DFT results

formula & case & theory & remark & Zn 2p core-level shift (CLS) from the mean Zn binding energy in the pristine film [eV] \\
\hline
amorphous InGaZnO4 quenched at 270 K/ps & Zn atom (neighbours O at 1.86, 1.87, 1.94 and 2.34 Å; nearest metal In at 3.03 Å), defect-free quenched configuration #8 & r2SCAN ΔSCF & not checked against measurements; a learned potential made the glass & -0.12 \\